Simulation summary

Within LAK on r2SCAN geometries, an In atom (bonded to 5 O; to 6 O without the defect; 2.26 Å from the defect) at an O vacancy (charge 0; the missing O was bonded to 4 In; nearest metals In at 1.7 Å, In at 2.1 Å, In at 2.1 Å, In at 2.3 Å and Ga at 3.3 Å) in amorphous In-Ga-Zn oxide (In:Ga:Zn = 3:2:1) (remark: such values missed their lab check, which had only other elements; a learned potential made the glass) is found to have an indium-115 quadrupolar coupling C_Q of -189 MHz.
Within HSE, La on Hf's site next to W on Hf's site in HfZrO4 (Pc) (an ordered alloy, in its lowest form at each charge) (remark: the supercell may bias an open shell's anisotropy; its two charges lie on unlike sites or axes; not checked against measurements) is found to have a (0/-1) charge transition level above the VBM at -1.5% hydrostatic volume change of 3.774 eV, a (0/-1) charge transition level above the VBM at +1.5% hydrostatic volume change of 3.690 eV, an ε(0/-1) − E_VBM at -2% biaxial (001) strain of 3.783 eV, a CTL (0/-1) referenced to the valence band edge at -1% strain, uniaxial loading along [100] of 3.717 eV and a CTL (0/-1) referenced to the valence band edge at +1% strain, uniaxial loading along [100] of 3.735 eV.
Within TASK, interstitial H near the interface of Si3N4 on Si(111) (5.8 Å into the Si from interface 1, bonded to 2 Si at charge +1, bonded to 1 Si at charge -1) (remark: one site in one model; the same calculation in HSE06 missed its lab check) is found to have a Fermi energy relative to the Si VBM at which charge states +1 and -1 are equally stable of 0.64 eV.
Within ωB97M-V/SMD//B3LYP-D4, aqueous Si-Si bond oxidation with H2O2 as the oxidant in the Si(OH)3-Si(SiH3)2GeH3 cluster used to model SiGe (reactants plus 3 explicit H2O, etchant conc. 1 M, multistep oxidative route) (remark: this method missed its lab check) is found to have a Gibbs energy of activation at 25 °C taken as the largest increase from the reactants or any preceding minimum of 104.9 kJ/mol, a log10 of the Eyring rate constant per bond (s⁻¹) at 25 °C and 1 M etchant of -5.6 and a log10 of the dilute-limit bimolecular TST rate constant per bond in M⁻¹ s⁻¹ at 25 °C of -5.6.
Within RPBE, diffusion of the pair of substitutional Cr and a vacancy on Al sites along the Σ3 (111)[1-10] symmetric tilt grain boundary in CsCl-type IrAl (remark: not checked against measurements) is found to have a defect segregation energy with respect to bulk IrAl (negative = bound) of 1.36 eV.
Within BEEF-vdW on rev-vdW-DF2 geometries, an ordered monolayer of the thiol C6H6S (R-SH → RS* + H*, R = phenyl, H* on a surface anion) on bare α-Al2O3(1-102) (2.74 molecules per nm², 2 per cell) (remark: not checked against measurements) is found to have a ΔE_rxn per molecule (vs uncoated surface + gas, negative if favourable) of -1.33 eV.
The band of the C-C stretch of CH3 bonded to C (2 modes per cell) at the reacting site after the step O-H* + GaEt3 → O-GaEt2* + C2H6 on hydroxylated m-HfO2(-111) surface (OH coverage: 2.3 nm⁻² terminal, 2.3 nm⁻² bridging) (cell covering 1.3 square nanometres) was studied in GGA-PBEsol (remark: not checked against measurements; the product may have lower forms; rough, from few k-points), where its infrared intensity per cell, sum of the two in-plane polarizations equals 19 km/mol.
diffusion of the interstitial C along the coincidence interface of C54 TiSi2(001) with two sheets of graphene (matched at 1:4 surface cells, rotated by 0.1°, graphene strained by -2.8% and -3.4%, with a the shortest axis and c the longest) was studied in r2SCAN+rVV10 (remark: the same calculation in r2SCAN missed its lab check; an idealized interface; a path might leave an antisite behind; some host atoms leave their sites in the lowest form), where its barrier height for diffusive migration along [110] equals 1.77 eV, its in-plane hopping barrier perpendicular to [110] equals 1.77 eV, its migration barrier along the easiest direction, referenced to bulk equals 0.78 eV and its migration barrier in the easiest direction minus the bulk's, plus the segregation energy equals -0.79 eV.
the reaction CH3CH* → CH3* + CH* on Si/Ti-terminated C54-TiSi2(131) (axes a < b < c) was studied in optB88-vdW//rev-vdW-DF2 (remark: not checked against measurements), where its reaction energy for separately adsorbed reactants and products equals 0.04 eV.
Within HISS, interstitial O in amorphous InGaZnO4 (cooling rate of 270 × 10¹² K/s) (remark: a learned potential made the glass; not checked against measurements; it may sooner change its charge at most sites; a lower hop is often missed) is found to have a standard deviation over sites of the lowest single-hop barrier (charge 0, the O-O bond passes to another pair of O) of 0.28 eV.
a shorted capacitor of polar (Pca21) Hf0.5Zr0.5O2 (001) on Ti-ended TiN(111) and under Al(111) (8 cation planes thick, ordered alloy, rock-salt TiN and fcc Al strained to fit the film, abrupt single-domain model, polarization counted from cubic fluorite, polarized toward the top interface) was studied in r2SCAN+rVV10 (remark: not checked against measurements; the top electrode is strained by up to 6.9%; an electrode reconstructed), where its out-of-plane electric field in the film (negative when opposite to the polarization) equals 4.0 MV/cm.
the reaction Ru(C2H5)Cp(CO)2* → Ru(C2H5)Cp(CO)* + CO* on Ru(10-15) precovered with 8.9 CO per nm² (1.69 nm² cell) was studied in harmonic transition-state theory on r2SCAN+rVV10//rev-vdW-DF2 (remark: the same calculation in rev-vdW-DF2 missed its lab check on clean surfaces' barriers; any barrier to entering the layer is left out; may be too fast, as any rise to the separated fragments isn't counted), where its log10 of the reactive sticking coefficient at 300 °C, neglecting site blocking by the layer equals 0.0.
cubic niobium mononitride (Fm-3m, #225) (under uniaxial strain perpendicular to (110), in-plane lattice parameters fixed) was studied in RPBE (remark: in r2SCAN the structure is unstable, or nearly so, even before it's strained), where its true stress in tension at 1.2% strain equals 5.06 GPa, its true stress in tension at 3% strain equals 11.9 GPa, its true stress in tension at 6% strain equals 20.9 GPa, its true stress in tension at 9% strain equals 27.4 GPa, its true stress in tension at 12% strain equals 31.2 GPa and its true stress in tension at 15% strain equals 33.3 GPa.
Within r²SCAN, an O atom (bonded to 1 In and 2 Ga; 3.59 Å from the defect) at interstitial H (charge -1; as a hydroxyl; nearest metals Ga at 2.3 Å, Ga at 2.8 Å, Ga at 2.8 Å, Ga at 2.8 Å and Ga at 3.2 Å) in non-crystalline In-Ga oxide of metal composition In:Ga = 1:5 (remark: such values missed their lab check; a learned potential made the glass; the structure isn't a minimum in HSE06; metals trap two of the electrons, and in HSE06 such forms are almost never as stable as charge +1) is found to have a ¹⁷O quadrupolar coupling constant C_Q of 5.48 MHz and an electric-field-gradient (EFG) asymmetry η of 0.81.
A pair made of Cl replacing O and Sc replacing Zr (Cl(O)–Sc(Zr)) in monoclinic zirconium oxide (charge 0, on the O site with 3 Zr at 2.05 to 2.16 Å, atom: O with 3 Zr at 2.15 to 2.26 Å and 1 Sc at 2.20 Å, 2.2 Å from the defect) was studied in PBEsol ΔSCF on r2SCAN geometries (remark: such values missed their lab check), where its oxygen 1s core-electron binding energy minus its value at the same site in the defect-free lattice equals -0.30 eV and its O 1s core-level shift with respect to the site-averaged pristine bulk value equals -0.08 eV.
Within r2SCAN+rVV10, a shorted capacitor of wurtzite AlN (0001) between Cr(001) electrodes (8 cation planes thick, bcc Cr strained to fit the film, abrupt single-domain model) (remark: not checked against measurements; sensitive to spin) is found to have an electric flux density D at mid-thickness of the film of 135.2 μC/cm2.